Calculations on a neutral Pb self-interstitial (Pb$_\text{i}$) in PbBrI (R-3m) (24-atom cell) with HSE06+D3(BJ) yield a calculated largest energy gap near the Fermi level of 1.470 eV and a calculated energy gap between occupied and unoccupied states of 1.132 eV.
Calculations on a neutral missing La atom (V$_\text{La}$) in LaPt$_2$Al$_3$ (P6/mmm) (36-atom cell, from the pure elements) with HSE06 hybrid DFT (remark: doubtful: it includes the strain energy of another functional's geometry) yield an E$_f$ of 4.82 eV.
Calculations on Sn-site Ge (Ge$_\text{Sn}$) (site 2 of 3) in Ca$_2$AgZn$_3$Sn$_4$ (C222) (1 in 12) with r2SCAN+SOC yield a density of electronic states g(E) within roughly 0.4 eV on either side of the Fermi level of 0.237 states/eV per atom.
With PET-OMAD-S (machine-learned potential), we obtain for a (010)-oriented surface of K$_2$Ag$_2$GeSe$_4$ (Fddd) (6.8 Å film) a surface energy σ of 0.23 J m⁻².
Calculations on Ti substituting for W in NbW2MoCo8 (P-4m2) (1 in 4) with DFT (PBEsol) yield a density of electronic states g(E) within roughly 0.4 eV on either side of the Fermi level of 1.548 states/eV per atom, a spin polarization near E$_F$ of -8.49 %, a total spin magnetic moment of the cell of 4.97 μB and a maximum spin magnetic moment on a single atom of 0.353 μB.
With HISS, we obtain for a neutral missing Ge atom (V$_\text{Ge}$) in AuGeAs$_2$ (I-42d) (32-atom cell) a density of electronic states g(E) within roughly 0.4 eV on either side of the Fermi level of 0.402 states/eV per atom.
Calculations on LaZn5Ga2 (Immm) with r2SCAN meta-GGA yield a density of electronic states g(E) within roughly 0.4 eV on either side of the Fermi level of 0.264 states/eV per atom.
With HSE06 hybrid DFT, we obtain for Ga-site In (In$_\text{Ga}$) in TiRhPdGa (I-4m2) (1 in 8) a substitution energy E$_{sub}$ of 0.76 eV.
With DFT (PBEsol), we obtain for a neutral missing O atom (V$_\text{O}$) (site 1 of 4) in FePO$_4$ (P-1) (36-atom cell, from the pure elements) an E$_f$ of 4.07 eV.
With SevenNet-0 (machine-learned potential), we obtain for SrLaCa$_2$Au$_4$Ga$_4$ (C2/m) a ΔE$_f$ of -0.73 eV/atom.
Calculations on the (100) surface of CoSn2 (I4/mcm) (12.6 Å film) with DFT (PBEsol) yield a WF of 4.30 eV.
With AM05, we obtain for a neutral missing Pt atom (V$_\text{Pt}$) (site 4 of 7) in Pt$_7$PdGe$_2$Si$_6$ (Pm) (32-atom cell, from the pure elements) (remark: doubtful: it includes the strain energy of another functional's geometry) an E$_f$ of 2.33 eV.
Calculations on a (001)-oriented surface of VOF (P4$_1$2$_1$2) (12.1 Å film) with r2SCAN+D3(BJ) yield an E$_{vac}$ − E$_{VBM}$ of 3.90 eV.
Calculations on Cu-site Ag (Ag$_\text{Cu}$) in YCu$_2$O$_4$ (C2/c) (1 in 8) with DFT (PBEsol) (remark: doubtful: it relaxed to a cell whose proportions differ from the given one's by over 8%) yield a substitution energy E$_{sub}$ of 1.30 eV.
With HSE06 hybrid DFT, we obtain for Mg2Zn3S3O2 (P1) a calculated VBM–CBM gap of 3.01 eV.
With SevenNet-0 (machine-learned potential), we obtain for Mn substituting for Mg in MgCu5 (P6/mmm) (1 in 6) a substitution energy E$_{sub}$ of 1.30 eV.